Zr3Pt2Si4 (C2/m) / r2SCAN-L / formation enthalpy -0.9 eV per atom
CaSbO3 (#148) / mBEEF / optical transition energy (median) 6.218 eV
Au7Ag2 (P-31m) / DFT (PBEsol) / formation enthalpy 0.0 eV per atom
CoAg2CuIn2 (#156) / DFT-LDA / density of electronic states g(E) within roughly 0.2 eV on either side of the Fermi level 0.725 states/eV per atom / spin polarisation near the Fermi level -54.94 % / maximum spin magnetic moment on a single atom 1.007 μ_B
Ag2Cu3In5 (#156), on the lattice of Ni2Cu3In5 / AM05 (remark: doubtful) / density of electronic states g(E) within roughly 0.2 eV on either side of the Fermi level 0.324 states/eV per atom
SmYCo (#71) / DFT (PBEsol) (remark: doubtful) / magnetic moment per atom 2.0 μB/atom
MnCu4S5 (#82) / MACE-MPA-0 (machine-learned potential) / V/N 18 Å³/atom
SbAlO3 (#160) / DFT (PBEsol) / V/N 11 Å³/atom
Nb2W3Mo4 (P-3m1) / TM / density of electronic states g(E) within roughly 0.2 eV on either side of the Fermi level 0.401 states/eV per atom
NiCo4 (#139) / r2SCAN meta-GGA / formation enthalpy 0.0 eV per atom
MoSe3 (molybdenum triselenide) (#14) / DFT (PBEsol) / Se-site bond distance averaged over the first neighbor shell 2.457 Å
BaAgPb6 (#123) / HSE06 hybrid DFT / theoretical band gap 0.0 eV
Ti2Pt2In (#127) / DFT-LDA / formation enthalpy -0.8 eV per atom
IrRh2Fe3Cu2 (#69) / MACE-MPA-0 (machine-learned potential) / arithmetic mean of the Voigt and Reuss shear moduli 63.18 GPa / Hill Young's modulus EH 171.5 GPa / ν_VRH 0.357 / polycrystalline longitudinal sound velocity 5.103 km/s / transverse wave speed cT in a polycrystalline solid 2.404 km/s / θD from the mean sound velocity 341.3 K
CuMn2InS4 (#121) / SevenNet-0 (machine-learned potential) / frequency of the lowest Γ-point optical mode (negative values denote imaginary frequencies) 65.16 cm⁻¹
Na2PtC6N6 (#162), +0.5% biaxial strain in the (0001) plane / mTASK (remark: doubtful) / harmonic mean of the directional hole effective masses 4.516 m_e